[optB88-vdW//rev-vdW-DF2] reaction Ru(acac)2(CO)2(g) + 3/2 HCHO(g) → Ru(s) + 3 C2H2(g) + 15/2 CO(g) + 11/2 H2(g), acac: acetylacetonate (remark: this method missed its lab check, putting depositions too far uphill): electronic reaction energy = 15.85 eV, reaction free energy with each gas at 1 bar (200 °C) = 4.68 eV, reaction free energy with each gas at 1 bar (300 °C) = 2.73 eV, reaction free energy with each gas at 1 bar (400 °C) = 0.78 eV
[r2SCAN+rVV10//rev-vdW-DF2] reaction TiCpCl3(g) + 7/2 SiH4(g) → TiSi2(s) + CpH(g) + 3/2 SiCl2(g) + 13/2 H2(g) (remark: this method missed its lab check, putting depositions too far uphill): electronic reaction energy = 3.29 eV, reaction free energy with each gas at 1 bar (200 °C) = 0.49 eV, reaction free energy with each gas at 1 bar (300 °C) = -0.04 eV, reaction free energy with each gas at 1 bar (400 °C) = -0.58 eV